First-principles data

| Formula | Case | Method | Remark | Result |
|---|---|---|---|---|
| interstitial hydrogen in amorphous indium aluminum zinc oxide (In:Al:Zn = 3:1:2) | 154-atom sample no. 5 | HSE06 (relaxed in HSE06) | a learned potential made the glass; the activation energy is too high, to judge by measurements on In-Ga-Zn oxides | minimax barrier for long-range diffusion starting at the lowest-energy site, charge state +1 1.30 eV |
| interstitial H in amorphous In2O3 (in cells of 150 atoms) | 150-atom sample no. 6 | HISS | a learned potential made the glass; the activation energy is too high, to judge by measurements on In-Ga-Zn oxides | minimax barrier for long-range diffusion starting at the lowest-energy site, charge state +1 1.52 eV |
| hydrogen interstitial defect in a-In-Hf-O, In/Hf = 5/1 | 155-atom sample no. 2 | HISS | a learned potential made the glass; the activation energy is too high, to judge by measurements on In-Ga-Zn oxides | minimax barrier for long-range diffusion starting at the lowest-energy site, charge state +1 1.36 eV |
| hydrogen interstitial (H_i) in amorphous SnO₂ | 156-atom sample no. 6 | DD-PBE0 | a learned potential made the glass; the activation energy is too high, to judge by measurements on In-Ga-Zn oxides | minimax barrier for long-range diffusion starting at the lowest-energy site, charge state +1 1.43 eV |
| interstitial H in amorphous In-Mg oxide (In:Mg = 5:1) | 145-atom sample no. 1 | HISS | a learned potential made the glass; the activation energy is too high, to judge by measurements on In-Ga-Zn oxides | minimax barrier for long-range diffusion starting at the lowest-energy site, charge state +1 1.41 eV |
| interstitial hydrogen in amorphous indium gallium zinc oxide (In:Ga:Zn = 2:2:1) | 168-atom sample no. 8 | r2SCAN meta-GGA | a learned potential made the glass; the activation energy is too high, to judge by measurements | minimax barrier for long-range diffusion starting at the lowest-energy site, charge state +1 1.05 eV |
| hydrogen interstitial defect in a-Sn-Zn-O, Sn/Zn = 1/2 | 154-atom sample no. 2 | HSE06 (relaxed in HSE06) | a learned potential made the glass; the activation energy is too high, to judge by measurements on In-Ga-Zn oxides | minimax barrier for long-range diffusion starting at the lowest-energy site, charge state +1 1.34 eV |
| oxygen vacancy in amorphous indium–zinc oxide (In:Zn atomic ratio 1:1) | 162-atom sample no. 3 | r2SCAN meta-GGA | a learned potential made the glass; not checked against measurements; corrected for the glass's own relaxation | minimax barrier for long-range diffusion starting at the lowest-energy site, charge state +2 0.95 eV |
| interstitial hydrogen in amorphous indium gallium zinc oxide (In:Ga:Zn = 4:1:1) | 174-atom sample no. 3 | HSE06 (relaxed in HSE06) | a learned potential made the glass; the activation energy is too high, to judge by measurements | minimax barrier for long-range diffusion starting at the lowest-energy site, charge state +1 1.21 eV |